Calculations on HfZrSi2S8 [No. 25] (at 7.5 GPa) with PET-OMat-S (machine-learned potential) yield a V/N of 18.6 Å3/atom.